Computed values

compound; space group; case; method; remark; result
WRhPt14; P4/mmm; neutral W-on-Pt antisite (site 2 of 5), 32-atom cell; r2SCAN meta-GGA; -; density of states N(E) averaged over approximately EF ± 0.4 eV 1.093 states/eV per atom
NaSO₂Br; P2₁/m; neutral Na vacancy (VNa), 30-atom cell; HSE06 hybrid DFT; -; "computed width of the largest electronic gap close to EF 2.600 eV; computed electronic gap between occupied and empty levels 0.000 eV"
MgSc₃Ir₂; P4/mmm; -; mBEEF; -; density of states N(E) averaged over approximately EF ± 0.2 eV 0.399 states/eV per atom
NaBa₃BiO₆; R3̄c; N on the O site (NO), 1 in 24; DFT (PBEsol); -; ΔE_sub 5.1 eV
BaCaCuO₃(100) slab; C2/m; 18.6 Å film; HSE06 hybrid DFT; -; density of states N(E) averaged over approximately EF ± 0.2 eV 0.087 states/eV per atom
InSn₂Te₄; I4̄2d; -; r2SCAN meta-GGA; -; enthalpy of formation -0.3 eV atom⁻¹
TiV₅Mn₄(101) slab; P4/mmm; 11.2 Å film; HSE06 hybrid DFT; -; workfunction 3.9 eV
lithium hafnium chloride; R3̄; 2D form, 3 layers; r2SCAN+D3(BJ)-ATM; -; computed minimum direct band gap 4.768 eV
MgB4; Pnma; Au substituting for B (6-fold site), 1 in 32; DFT (PBEsol); -; ΔE_sub 3.8 eV
Mn₅Co(100) slab; Cmmm; 3.5 Å film; DFT (PBEsol); -; net magnetic moment μ 3.1 Bohr magnetons per atom
KInGe₂O₆; C2/c; S on the O site (SO) (site 2 of 3), 1 in 24; r2SCAN meta-GGA; -; "computed width of the largest electronic gap close to EF 2.517 eV; computed electronic gap between occupied and empty levels 2.517 eV"
Co₃Pt₄Ni; I4/mmm; -; EAM (force field); -; frequency of the lowest Γ-point optical mode (negative values denote imaginary frequencies) 80.87 cm-1
BaPt₂GeBi(100) slab; P2₁/m; 9.5 Å film; PET-MAD-S 1.6 (machine-learned potential); -; E_surf 0.5 J/m²
Au4Ag5; I4/mmm; (110) surface, 12.2 Å film; DFT-LDA; -; density of states N(E) averaged over approximately EF ± 0.2 eV 0.301 states/eV per atom
HfZr₂SnO₈; P4̄2m; -; DFT (PBEsol); -; enthalpy of formation -3.1 eV atom⁻¹
KP; P212121; (100) surface, 12.0 Å film; HISS; doubtful: it includes the strain energy of another functional's geometry; E_surf 0.5 J/m²
Ni6AuZn5; P2/m; (001) surface, 18.7 Å film; DFT (PBEsol); -; density of states N(E) averaged over approximately EF ± 0.2 eV 0.444 states/eV per atom
SrHfSb2; R-3m; (11-20) surface, 4.2 Å film; DFT (PBEsol); -; ionization potential 4.3 eV
Ga₃PAs₂; -; film with its surfaces parallel to the (010) planes, about 10 Å thick ({10-10} on the underlying hexagonal axes); HSE06 hybrid DFT; -; computed minimum direct band gap 1.844 eV
In4AlP4Sb; Imm2; -; DFT (PBEsol); -; "Voigt–Reuss–Hill shear modulus 30.12 GPa; Young's modulus (Voigt–Reuss–Hill average) 78.14 GPa; ν (Hill average) 0.297; HV (empirical estimate) 4.549 GPa; longitudinal sound velocity vl (polycrystalline) 4.714 km/s"
Sr₃Pd₂Al₉; Immm; -; PET-OMAD-S (machine-learned potential); -; enthalpy of formation -0.4 eV atom⁻¹
Au₇Cu₂; P3̄1m; Pt on the Au site (PtAu) (next to 6 Au and 6 Cu), 1 in 21; HSE06 hybrid DFT; doubtful; density of states N(E) averaged over approximately EF ± 0.4 eV 0.191 states/eV per atom
Fe₈Pt(100) slab; I4/mmm; 4.3 Å film; r2SCAN meta-GGA; -; workfunction 3.8 eV
Ge₂BiGaTe₅; R3m; -; rVV10; -; density of states N(E) averaged over approximately EF ± 0.4 eV 0.404 states/eV per atom